Crystal	System	Method	Remark	Result
amorphous InGaZnO4 surface model (OH coverage = 6.9 nm⁻²)	band of the C-C stretch of CH3 bonded to C (mixed with the rock of CH3 bonded to C; antisymmetric N-C stretch of CH2 bonded to C and N; the higher in wavenumber of 2 such; one mode per cell) at the reacting site before the step O-H* + O-SiH2(NEt2)* → (O)2SiH2* + HNEt2 (earlier: SiH2(NEt2)2 binds at O-H and loses NEt2 as HNEt2), in-plane cell area of 1.2 nm²	rev-vdW-DF2	one small patch, and a learned potential made the glass	mean internuclear distance r of the bonds taking part in the stretch 1.526 Å
GaAs(110) with all Ga on-top sites singly occupied by OH and all As on-top sites by H	band of the O-H stretch of OH bonded to Ga (5 modes per cell) at the reacting site before the step O-H* + MoO2Cl2 → O-MoO2Cl* + HCl, in-plane cell area of 1.4 nm²	rev-vdW-DF2	-	mean internuclear distance r of the bonds taking part in the stretch 0.974 Å
β-Si3N4(10-10) surface terminated with 4.5 NH2 and 4.5 NH per nm²	band of the antisymmetric C-H stretch of CH3 bonded to Si (6 modes per cell) at the reacting site after the step N-H* + SiMe3(NMe2) → N-SiMe3* + HNMe2, in-plane cell area of 1.3 nm²	rev-vdW-DF2	the product may have lower forms	mean internuclear distance r of the bonds taking part in the stretch 1.103 Å
clean Ru(0001)	band of the Ru-O stretch of O bonded to C and Ru (one mode per cell) at the reacting site after the step CoCp(CO)2 → Co(C5H5)(CO)* + CO*, in-plane cell area of 1.0 nm²	PBEsol	the product may have lower forms	mean internuclear distance r of the bonds taking part in the stretch 2.160 Å
Si(100)-(2×1), with one H on each dimer atom	band of the Si-H stretch of SiH bonded to three Si (the 3rd highest in wavenumber of 3 such; one mode per cell) at the reacting site after the step Si-H* + Ir(acac)3 → Si-Ir(acac)2* + Hacac, 1.2 nm² cell	rev-vdW-DF2	the product may have lower forms	mean internuclear distance r of the bonds taking part in the stretch 1.511 Å
Q³ α-cristobalite SiO2(101) surface (4.9 SiOH nm⁻²)	band of the Hf-O stretch of OH bonded to Hf (one mode per cell) at the reacting site after the step O-Hf(NEtMe)(OH)2* + H2O → O-Hf(OH)3* + HNEtMe (earlier: Hf(NEtMe)4 binds at O-H and loses NEtMe as HNEtMe, then H2O replaces the grafted group's NEtMe with OH, releasing HNEtMe (twice)), in-plane cell area of 1.6 nm²	rev-vdW-DF2	the product may have lower forms	mean internuclear distance r of the bonds taking part in the stretch 1.928 Å
Ge(100)-(2×1) surface made up of H–Ge–Ge–SH dimers with all SH groups on one side of the row	band of the Ge-H stretch of GeH bonded to three Ge (4 modes per cell) at the reacting site after the step S-H* + HfCl4 → S-HfCl3* + HCl, in-plane cell area of 1.3 nm²	PBEsol	the product may have lower forms	mean internuclear distance r of the bonds taking part in the stretch 1.542 Å
(-111) facet of monoclinic HfO2 hydroxylated to 2.3 terminal and 2.3 bridging OH sites per nm²	band of the antisymmetric Hf-O stretch of O bonded to three Hf (mixed with the antisymmetric Hf-O stretch of O bonded to two Hf; skeletal bend at Hf bonded to seven O; one mode per cell) at the reacting site after the step (O)2HfCl2* + H2O → (O)2HfCl(OH)* + HCl (earlier: HfCl4 binds at O-H and loses Cl as HCl, then the grafted group loses Cl as HCl to another O-H), in-plane cell area of 1.3 nm²	r2SCAN+rVV10	the product may have lower forms	mean internuclear distance r of the bonds taking part in the stretch 1.951 Å; axial component of the bond's Cartesian interatomic force constant 19.3 eV/Å²; weight of the assigned motion in the band 37 %
hydroxylated monoclinic ZrO2(001), with 7.5 bridging OH per nm²	band of the O-H stretch of OH bonded to two Zr (4 modes per cell) at the reacting site before the step O-H* + HfCl4 → O-HfCl3* + HCl, 1.1 nm² cell	rev-vdW-DF2	-	mean internuclear distance r of the bonds taking part in the stretch 0.972 Å
bare Mo(110)	band of the Ti-Cl stretch of Cl bonded to Mo and Ti (one mode per cell) at the reacting site before the step TiCl2* → TiCl* + Cl* (earlier: TiCl4 dissociates at its bond to Cl, then the fragment gives Cl to the face), 1.1 nm² cell	rev-vdW-DF2	-	mean internuclear distance r of the bonds taking part in the stretch 2.325 Å
hydroxylated α-Al2O3(0001), with 15.3 bridging OH per nm²	band of the O-H stretch of weakly hydrogen-bonded OH bonded to two Al (the lower in wavenumber of 2 such; one mode per cell) at the reacting site after the step O-SiMe3* + Al2Me6 → O-Al2Me5* + SiMe4 (earlier: SiMe3(NMe2) binds at O-H and loses NMe2 as HNMe2), 1.4 nm² cell	PBEsol	the product may have lower forms	mean internuclear distance r of the bonds taking part in the stretch 0.974 Å
clean Ir(111)	band of the symmetric Si-C stretch of CH3 bonded to Si (one mode per cell) at the reacting site before the step Cl* + SiMe3* → SiMe3Cl (earlier: SiMe3Cl dissociates at its bond to Cl), in-plane cell area of 1.0 nm²	PBEsol	-	mean internuclear distance r of the bonds taking part in the stretch 1.883 Å
clean Rh(111)	band of the Al-C stretch of CH3 bonded to Al (mixed with the rock of CH3 bonded to Al; one mode per cell) at the reacting site before the step Cl* + AlMe2* → AlMe2Cl (earlier: AlMe2Cl monomer dissociates at its bond to Cl), in-plane cell area of 1.0 nm²	rev-vdW-DF2	-	mean internuclear distance r of the bonds taking part in the stretch 1.958 Å
clean GaN(10-10)	band of the Ga-N stretch of N bonded to three Ga and Hf (one mode per cell) at the reacting site after the step Hf(NMe2)4 → Hf(NMe2)3* + NMe2*, in-plane cell area of 1.0 nm²	rev-vdW-DF2	the product may have lower forms	mean internuclear distance r of the bonds taking part in the stretch 1.997 Å
clean AlN(10-10)	band of the antisymmetric N-C stretch of CH3 bonded to N (the highest in wavenumber of 3 such; one mode per cell) at the reacting site after the step Hf(NMe2)4 → Hf(NMe2)3* + NMe2*, in-plane cell area of 0.9 nm²	rev-vdW-DF2	the product may have lower forms	mean internuclear distance r of the bonds taking part in the stretch 1.448 Å